{"formula": "gaseous Ta(O)Me3⁻", "case": "doublet, anion of: trimethyloxotantalum", "xc": "ωB97X-D3(BJ)", "Hirshfeld spin population per methyl ligand (minimum value)": 0.04, "highest Hirshfeld spin population on one methyl ligand": 0.08}
{"formula": "aqueous cleavage of the Ti-N bond of Ti(OH)3-NHTi(OH)3 (a cluster model of the oxidised surface of a nitride of Ti) by HF2⁻ with NH4⁺", "case": "3 additional explicit water molecules, 1 M preassociated etchant, incoming ligand binds to the metal first", "xc": "ωB97M-V/SMD//B3LYP-D4", "remark": "this method missed its lab check; includes the metal's uptake of water; the metal may hold too few waters; forms with a further bridge, which can be much lower, were left out", "Eel(product complex) − Eel(separated reactants) [kJ/mol]": -189.7}
{"formula": "clean C54-TiSi2(001) surface", "case": "reaction EtOH → C2H5O* + H* (by C-H scission, with further changes of bonds; EtOH = ethanol), 1.57 nm² slab cell, gas phase at 10 Pa", "xc": "transition-state theory on rev-vdW-DF2//r2SCAN+rVV10", "remark": "this method missed its lab check on sticking probabilities; the slab has a lower form; with estimated vibrations", "decadic logarithm of the rate coefficient in s⁻¹ for reaction out of the adsorbed state at 250 °C": 2.2}
{"formula": "W(110)/a-HfO2/W(110)", "case": "W atom (bonded to 10 W at 2.64 to 3.25 Å and 1 Hf at 2.70 Å; in the electrode's outer plane) in a stack", "xc": "r2SCAN ΔSCF", "remark": "atoms' shifts narrowly missed their lab check; one small model of the interface; the stack has a lower, rebuilt form", "W 4f7/2 BE (vs. EF, calibrated to one measured line) [eV]": 30.50, "W 4f BE shift vs. the electrode-interior average [eV]": -0.58}
{"formula": "wurtzite CoO(0001) with 5.7 bridging OH per nm² (a model of cobalt's native oxide)", "case": "bis(ethylcyclopentadienyl)ruthenium adsorbed, 1.40 nm² cell, gas at 10 Pa", "xc": "transition-state theory on HSE06-D3(BJ)//r2SCAN+rVV10", "remark": "not checked against measurements", "common logarithm of the fraction of sites occupied by the intact molecule at equilibrium at 250 °C, disregarding reactions": -4.7}
{"formula": "Al(CH2CHCH2)I2 on the mixed aluminum/cobalt-terminated CoAl (110) surface", "xc": "rev-vdW-DF2", "remark": "this method missed its lab check; an adsorbate has partly split; close to its periodic image, so may depend on the cell's size; some starts fell apart, so it may be short-lived", "E_ads (negative if bound) [eV]": -3.63, "formation energy referenced to solid Al and gas-phase CH4, HI and H2 [eV]": -2.17}
{"formula": "HfO2(001) (monoclinic, hydroxylated, 7.6 bridging OH/nm²)", "case": "band of the umbrella of CH3 bonded to Si (3 modes per cell) at the reacting site after the step O-H* + SiMe3(NMe2) → O-SiMe3* + HNMe2, cell area 1.1 nm²", "xc": "r2SCAN+rVV10", "remark": "not checked against measurements; the product may have lower forms", "integrated IR absorption intensity per cell, polarised along the surface normal [km/mol]": 20}
{"formula": "tetragonal (P42/nmc) HfO2:Mg with Mg at a cation-site fraction of 3.12% and compensating V_O at an O-site fraction of 1.56%", "case": "in-plane cell vectors of the polar phase's (001) plane scaled by +1% biaxial strain, own orientation of lowest energy, one special quasi-random Hf31MgO63 cell", "xc": "DFT (LDA)", "remark": "the same calculation in r2SCAN+rVV10 missed its lab check; the tetragonal cell is distorted, and is tetragonal only on average", "total energy difference with respect to the Pca2_1 ferroelectric film [meV per formula unit]": 56.9}